Q: What does DD-r2SCAN give for F on O's site next to interstitial H in HfZrO4 (Pc) (on the O site with 1 Hf + 2 Zr neighbours at a mean 2.11 Å, net spin 1 μB at charge +1 and 0 μB at charge 0, in a metastable form at charge 0) (remark: one charge is never the lowest (negative U); such values missed their lab check)?
A: The vertical photoionization energy (electron release from charge 0) is 2.07 eV.

Task: estimate the r2SCAN with HSE06 band edges result for a Sc dopant on a B site in zincblende boron phosphide.
Answer: highest stable charge 2 e and lowest stable charge 0.00 e

Q: What does RPBE give for Na_1 on Pd(111) (remark: the same calculation in r2SCAN+rVV10 missed its lab check on metal adatoms; the slab's magnetism may be an artefact)?
A: The adsorption energy from the free atom (negative if bound) is -2.254 eV.

Task: estimate the r2SCAN-D4/SMD//B3LYP-D4 with no outer waters result for the aqueous conversion of [In(C2H3O2)3(H2O)3] (octahedral, singlet, ligand bound by 3 carboxyl O) to [In(C2H3O2)3(H2O)2] (pentagonal bipyramidal, singlet, ligand bound by 5 carboxyl O) (balanced by liquid water; ligand, in any protonation state: acetate) (remark: not checked against measurements).
Answer: standard Gibbs energy change at 25 °C -0.5 kJ/mol

Q: What does hybrid DFT (HSE06) give for a dangling bond on a Si atom back-bonded to three Si atoms, with Cl added, near the interface between Al2O3 and Si(001) (0.6 Å into the Si from interface 2, the lower (001) face of Si against Al2O3) (remark: one site in one model; the site was built around H, so may be tight; a lower structure may be missing; not checked against measurements)?
A: The passivation reaction energy (negative if exothermic) exchanging atoms with Cl2 molecules (Fermi level at mid-gap of Si) is -2.73 eV and the passivation reaction energy (negative if exothermic) from HCl, releasing 1/2 H2 (Fermi level at mid-gap of Si) is -1.75 eV.

Q: What does DFT (PBEsol) give for the (501) surface of Pt (Fm-3m) (unreconstructed, vicinal to (100)) (remark: not checked against measurements)?
A: The work function is 5.62 eV.
Measurements on Pt (fcc, Fm-3m) find a work function of 5.32 eV.

Task: estimate the ωB97M-V/SMD//B3LYP-D4 result for the fourth transition state in the aqueous cleavage of the Si-O bond of Si(OH)2-O in the ring Si(OH)2O(SiH2O)3 (a cluster model of SiO2) by HF (3 further explicit waters, etchant at 1 mol/L, associative path; at this point: Si-O breaks).
Answer: Si-O Wiberg bond order (bond to the leaving group) 0.25, intrinsic atomic orbital charge on the central Si 1.95 e and intrinsic atomic orbital charge on the leaving O -0.86 e

Q: What does TASK give for interstitial O near SiO2 on Si-strained Si0.5Ge0.5(001) (0.9 Å into the Si0.5Ge0.5 from interface 2, bonded to 2 Si at charge 0, bonded to 2 Si at charge -2) (remark: one site in one model; shallow levels aren't counted; the defect moves or rebonds away from this site)?
A: The stable charge across the gap of Si0.5Ge0.5 is 0.00 e.

Q: What does HSE06 on r2SCAN geometries give for an O atom (neighbours Ga at 1.83 Å (which has 4 O), Zn at 1.88 Å (4 O), In at 2.26 Å (5 O); 3.76 Å from the defect) at an O vacancy holding two H (charge 0; as two H on metals; the missing O was bonded to 1 In and 3 Zn; nearest metals Zn at 1.8 Å, In at 1.9 Å, Zn at 2.0 Å, Zn at 3.2 Å and Zn at 3.2 Å) in amorphous InGaZnO4 of low density (4.75 g/cm³) (remark: such values missed their lab check; a learned potential made the glass; includes a lasting rearrangement of the glass)?
A: The quadrupole coupling C_Q of ¹⁷O is 4.77 MHz and the field-gradient asymmetry η is 0.48.

Q: What does RPBE//rev-vdW-DF2 give for the reaction W(CH3)6* → W(CH2)(CH3)5* + H* on Si-terminated tetragonal WSi2(112) precovered with 3.2 N(CH3)2 per nm² (1.24 nm² cell)?
A: The energy of the transition state relative to the gas-phase reactant is 2.09 eV.

Task: estimate the DFT (r2SCAN) result for an O atom (bonded to 1 In and 2 Ga; 3.23 Å from the defect) at interstitial H (charge +1; as a hydroxyl; nearest metals Ga at 2.5 Å, In at 2.7 Å, In at 2.8 Å, Ga at 3.1 Å and In at 3.1 Å) in a-InGaO (In:Ga = 2:1) (remark: not checked against measurements; a learned potential made the glass; includes a lasting rearrangement of the glass; without the cell's charged background, about 0.2 eV higher per unit of positive charge; with the core hole its sign may differ).
Answer: initial-state O 1s binding-energy shift (relative to its element's mean in the defect-free film) 0.02 eV and initial-state O 1s binding-energy shift (relative to the same atom without the defect) -0.24 eV

Task: estimate the rev-vdW-DF2 result for an ordered monolayer of the phosphonic acid C6H6F9O3P (R-PO(OH)2 → RPO3H* + ½ H2, R = 1H,1H,2H,2H-perfluorohexyl) on unfunctionalized TiN(100) (3.74 molecules per nm², 2 per cell) (remark: not checked against measurements).
Answer: reaction energy per molecule (from the uncoated surface and the gas, negative if favourable) -3.50 eV, reaction energy per area (from the uncoated surface and the gas, negative if favourable) -13.1 eV/nm² and work function of the uncoated surface 3.19 eV

Q: What does optB88-vdW//rev-vdW-DF2 give for HiPr-amd adsorbed on Ni/Si-terminated NiSi(010) (axes b < a < c) (HiPr-amd: N,N'-diisopropylacetamidine) (remark: the same calculation in rev-vdW-DF2 missed its lab check)?
A: The adsorption energy (negative if bound) is -2.42 eV and the formation energy (against CH4(g), NH3(g) and H2(g)) is 4.21 eV.

Task: estimate the RPBE//r2SCAN+rVV10 result for diamond(100)-(2×1), with one H on each dimer atom, after replacing 15.8 H per nm² by F (1.01 nm² cell) (remark: r2SCAN+rVV10 missed its lab check on level shifts).
Answer: shift of the vacuum level from the unmodified surface (against the potential deep in the slab) 3.96 eV

Task: estimate the hybrid DFT (HSE06) result for a Ti interstitial in Mg1 Se4 Zn3 (P-43m, cubic) (an ordered alloy, with the pure elements as reservoirs) (remark: a lower state may be missing; a hybrid suits this metal reservoir poorly; not checked against measurements).
Answer: formation energy with Fermi level in mid gap 0.48 eV, most stable charge with Fermi level in mid gap 2 e, formation energy with Fermi level at valence band top (charge +3) -2.40 eV, formation energy with Fermi level at valence band top (charge +2) -2.15 eV and formation energy with Fermi level at valence band top (charge +1) -0.40 eV

Task: estimate the HSE06 on r2SCAN geometries result for a Zn atom (bonded to 4 O at 1.90 to 2.07 Å) in amorphous In-Zn oxide (In:Zn = 1:5) (defect-free, quenched sample 5) (remark: such values missed their lab check; a learned potential made the glass).
Answer: quadrupole coupling C_Q of ⁶⁷Zn 25.2 MHz

Q: What does optB88-vdW//rev-vdW-DF2 give for CHCCHO(ads) on Rh(100) (remark: the same calculation in rev-vdW-DF2 missed its lab check)?
A: The adsorption energy (negative if bound) is -3.88 eV and the formation energy (against CH4(g), H2O(g) and H2(g)) is 2.90 eV.

Task: estimate the transition-state theory on r2SCAN+rVV10 result for the reaction Zn-O + H2O → Zn-OH + H-O of one molecule with one Zn-O bond in ZnSnO3 in the amorphous state (at one 1.98 Å bond picked for a low product, with the attacked Zn bonded to 5 O, and the leaving O to 2 Zn and 2 Sn at angles of 94°, 102° and 108° to the bond) (remark: not checked against measurements; a learned potential made the glass; other bonds change too; the search is unsure in glasses with a metal; the attacked bond doesn't fully break; no tunnelling or back reaction).
Answer: log10 of the rate per bond in s⁻¹ (in equilibrium with the gas at 1 bar, 400 °C) -2.9 and log10 of the rate per bond in s⁻¹ (in equilibrium with the gas at 1 bar, 900 °C) 0.4

Task: estimate the PBEsol on HSE06 geometries result for the complex formed by a F dopant on an O site and a Hf dopant on an Al site in corundum (alumina) (charge +1, spin 1/2, about C1 symmetry, nucleus: Hf with 5 O at 1.99 to 2.12 Å and 1 F at 2.10 Å, part of the defect and with the most spin) (remark: hardly checked against measurements for such a metal; the orbital term is left out, and may be large; the isotropic part lacks core polarization).
Answer: isotropic ¹⁷⁷Hf hyperfine coupling a 45.6 MHz and axial ¹⁷⁷Hf hyperfine coupling b (A∥ = a + 2b) -15.8 MHz

Task: estimate the BEEF-vdW on rev-vdW-DF2 geometries result for an ordered monolayer of the thiol C6HF5S (R-SH → RS* + ½ H2, R = pentafluorophenyl) on unmodified copper (100) (2.63 molecules per nm², 1 per cell) (remark: not checked against measurements; without the metal adatoms that real thiolates bind).
Answer: reaction energy per molecule (from the uncoated surface and the gas, negative if favourable) -1.24 eV

Task: estimate the rev-vdW-DF2 result for the elementary step ZrF2(ads) + H(ads) → ZrF(ads) + HF(ads) on D023-ZrAl3(110) (Al termination) (remark: this method missed its lab check; the saddle is only one stage's, and another may be higher; DFT didn't follow the whole path).
Answer: activation barrier from the separately adsorbed reactants 2.31 eV

Q: What does RPBE//rev-vdW-DF2 give for Ir(CH2CH)* → Ir* + CH2CH* on the Ir(100) surface?
A: The activation barrier from the adsorbed reactant is 0.66 eV.

Q: What does rev-vdW-DF2 give for the band of the O-H stretch of OH bonded to Si (one mode per cell) at the reacting site after the step O-H* + SiMe3(OEt) → O-SiMe2(OEt)* + CH4 on α-cristobalite SiO2(101) with a single-silanol density of 4.9 nm⁻² (1.6 nm² cell) (remark: the product may have lower forms)?
A: The mean length of the stretching bonds is 0.974 Å.

Task: estimate the DFT (r2SCAN) result for an additional F atom in a-Al60Ti40 (in one cell, at the most stable site, with nearby atoms Ti 2.05, Ti 2.05, Ti 2.08, Ti 2.12 Å away) (remark: a learned potential made the glass).
Answer: vibrational frequency of F in the fixed host (lowest of three modes) 327 cm⁻¹, vibrational frequency of F in the fixed host (middle of three modes) 339 cm⁻¹ and vibrational frequency of F in the fixed host (highest of three modes) 424 cm⁻¹

Task: estimate the r2SCAN on HSE06 geometries result for B on Si's site next to F on O's site in HfSiO4 (I41/amd) (charge +1, spin 1/2, about Cs symmetry, nucleus: O with 1 Si at 1.63 Å and 2 Hf at 2.09 to 2.34 Å, 2.85 Å from the atom with the most spin, mean of 2 alike).
Answer: net spin on the atom (in its Voronoi cell) 0.027 electrons

Q: What does DFT (r2SCAN) give for interstitial hydrogen in amorphous indium gallium magnesium oxide (In:Ga:Mg = 1:1:1) (mean over O sites bonded to 2 In + 1 Mg) (remark: a learned potential made the glass; not checked against measurements)?
A: The energy relative to the average O site (charge +1) is -0.31 eV.

Task: estimate the HSE06 ΔSCF on r2SCAN geometries result for an In atom (with a share of the trapped electrons; neighbours O at 2.22, 2.23 and 2.26 Å; nearest metal Zn at 2.87 Å; 4.03 Å from the defect) at an O vacancy holding one H (charge -1; as H on metal; the missing O was bonded to 4 Zn; nearest metals Zn at 1.7 Å, Zn at 1.8 Å, Zn at 2.3 Å, Zn at 3.2 Å and Zn at 3.4 Å) in a-InZnO (In:Zn = 1:2) (remark: not checked against measurements; a learned potential made the glass; it may ionize in a larger cell; metals trap two of the electrons, and in HSE06 such forms are almost never as stable as charge +1; includes a lasting rearrangement of the glass; without the cell's charged background, about 0.2 eV higher per unit of positive charge).
Answer: core-level In 3d binding-energy shift (relative to its element's mean in the defect-free film) -0.26 eV

Q: What does rev-vdW-DF2 give for the reaction AlH2(EtCp)* → AlH2* + (EtCp)* on Al-terminated Ni2Al3(10-11) (remark: this method missed its lab check)?
A: The energy of the transition state relative to the gas-phase reactant is -1.96 eV.

Task: estimate the CCSD(T)//ωB97X-D3(BJ) result for bond scission in a free FeF(CO)3 molecule to form FeF(CO)2 and CO (remark: not checked against measurements; some of this molecule's thresholds have a large triples correction; a ground state's spin is unsure; spin-contaminated).
Answer: bond dissociation energy at 0 K 0.93 eV

Q: What does PBE0-D3(BJ)/SMD//B3LYP-D4 give for the aqueous reaction S(O)2(OH)(OOH) + GeH2(OH)(SiH3) → H2SO4 + GeH2(OH)(OSiH3) (undissociated molecules at 1 mol/L in pure water, no explicit solvent) (remark: checked against only a few measurements)?
A: The Gibbs energy of reaction at 25 °C is -452.0 kJ/mol.

Task: estimate the HSE06 on r2SCAN geometries result for an O atom (bonded to 3 In; 3.86 Å from the defect) at interstitial H (charge -1; as a hydroxyl; nearest metals Ga at 2.5 Å, In at 2.7 Å, In at 2.9 Å, In at 2.9 Å and In at 2.9 Å) in a-InGaZnO (In:Ga:Zn = 10:1:1) (remark: such values missed their lab check; a learned potential made the glass; metals trap two of the electrons, and in HSE06 such forms are almost never as stable as charge +1; the sign means little, as η is near 1).
Answer: quadrupole coupling C_Q of ¹⁷O 3.09 MHz

Q: What does hybrid DFT (HSE06) give for interstitial H near the interface of SiO2 on the polar faces of Al0.25Ga0.75N (4.8 Å into the Al0.25Ga0.75N from interface 2, the N face, (000-1), of Al0.25Ga0.75N against SiO2, bonded to 1 N at charge +1, bonded to 3 Al at charge -1) (remark: one site in one model; one charge is only metastable; this method missed its lab check)?
A: The transition level above valence band of Al0.25Ga0.75N (+1/0) is 3.78 eV, the transition level below conduction band of Al0.25Ga0.75N (+1/0) is -0.06 eV, the transition level above valence band of amorphous SiO2 (+1/0) is 4.73 eV and the transition level below conduction band of amorphous SiO2 (+1/0) is 2.75 eV.